* orthorhombic CuNi₃ (space group No. 25): r2SCAN volume 11 Å³/atom